Computed values

Si7C (space group P-43m), As substituting for C, 1 in 4; DFT (PBE) (remark: doubtful); N(E) within ~0.4 eV of EF 0.113 states/eV per atom
bismuth monoselenide (BiSe) (space group Fm-3m, #225); DFT-LDA; N(E) within ~0.4 eV of EF 0.676 states/eV per atom
Li2CdSiGe2 (space group R3m), Pb substituting for Li (site 2 of 2), 1 in 8; optB88-vdW; N(E) within ~0.4 eV of EF 0.271 states/eV per atom
LiRh intermetallic (space group P-6m2, #187), neutral V_Li, 36-site supercell; DFT-LDA (remark: doubtful); N(E) within ~0.4 eV of EF 0.718 states/eV per atom
Hf2Ti2NbN5 (space group Cm), neutral Ti vacancy (site 2 of 2), 30-atom cell; DFT (PBEsol); N(E) within ~0.4 eV of EF 0.328 states/eV per atom
ordered HfTa1.5Nb1.5C4 (space group P1, #1), neutral V_C (site 5 of 8), 32-site supercell; r2SCAN meta-GGA; N(E) within ~0.4 eV of EF 0.296 states/eV per atom
Hf3As2S3 (space group P-62m, #189), neutral V_As, 24-site supercell; DFT (PBE) (remark: doubtful: the average over energy may be far from the value at the Fermi level itself, and can even change the other way); N(E) within ~0.4 eV of EF 0.229 states/eV per atom
α-gold monoselenide; r2SCAN+D3(BJ); N(E) within ~0.4 eV of EF 0.123 states/eV per atom
Si5C4Ge (space group Cm); DFT-LDA; N(E) within ~0.4 eV of EF 0.100 states/eV per atom
TaWSe2Te2 (space group P3m1, #156), Bi_Te (next to 3 Ta), 1 in every 8 substituted; DFT-LDA (remark: doubtful: the average over energy may be far from the value at the Fermi level itself, and can even change the other way); N(E) within ~0.4 eV of EF 0.362 states/eV per atom
elemental silicon (Si) (space group Pm-3m, #221); r2SCAN meta-GGA; N(E) within ~0.4 eV of EF 0.439 states/eV per atom
Zr2Ge2PCl (space group P4mm); DFT-LDA; N(E) within ~0.4 eV of EF 0.233 states/eV per atom
NbAl12 intermetallic (space group Im-3, #204), Zn_Al, 1 in every 24 substituted; TPSS; N(E) within ~0.4 eV of EF 0.486 states/eV per atom
NbWSSe3 (space group P3m1, #156), Ta_W, 1 in every 4 substituted; DFT-LDA (remark: doubtful); N(E) within ~0.4 eV of EF 0.497 states/eV per atom
CoNiO2 (cobalt nickel oxide) (space group R-3m, #166), F_O, 25% F substitution; DFT (PBEsol) (remark: not the ground state; doubtful: the run may have ended in a false, metastable or unconverged electronic or spin state); N(E) within ~0.4 eV of EF 1.214 states/eV per atom; spin polarization near the Fermi level -51.90 %; total spin magnetic moment of the cell 7.191 Bohr magnetons; maximum local spin moment 2.251 Bohr magnetons
ZrWSi (zirconium tungsten silicide) (space group P-62m, #189); DFT (PBEsol) (remark: doubtful); N(E) within ~0.4 eV of EF 0.818 states/eV per atom
ScVS2Se2 (space group P3m1, #156), neutral S_Se (next to 3 Sc), 24-site supercell; PBE+D3(BJ); N(E) within ~0.4 eV of EF 0.516 states/eV per atom; spin polarization near the Fermi level -7.50 %; total spin magnetic moment of the cell 3.472 Bohr magnetons; maximum local spin moment 0.781 Bohr magnetons
pyrite-type palladium diselenide, Co_Pd, 12.5% Co substitution; vdW-DF2; N(E) within ~0.4 eV of EF 0.660 states/eV per atom
WVS2Se2 (space group P3m1, #156); r2SCAN+rVV10; N(E) within ~0.4 eV of EF 0.167 states/eV per atom; spin polarization near the Fermi level -32.64 %; maximum local spin moment 0.875 Bohr magnetons
ZrCo2 (space group Fd-3m), neutral Co-on-Zr antisite, 24-atom cell; DFT (PBEsol) (remark: doubtful); N(E) within ~0.4 eV of EF 1.368 states/eV per atom; total spin magnetic moment of the cell 8.714 Bohr magnetons
PtSn3P2 (space group P1), Ge substituting for P (site 1 of 4), 25% Ge; DFT (PBE); N(E) within ~0.4 eV of EF 0.299 states/eV per atom
Ta2NbN3 (space group P-6m2); DFT (PBEsol); N(E) within ~0.4 eV of EF 0.084 states/eV per atom
Ti3MoCN (space group C2, #5); r2SCAN meta-GGA; N(E) within ~0.4 eV of EF 0.483 states/eV per atom
SnSi2 (tin silicide) (space group Cm, #8); DFT (PBE) (remark: doubtful); N(E) within ~0.4 eV of EF 0.099 states/eV per atom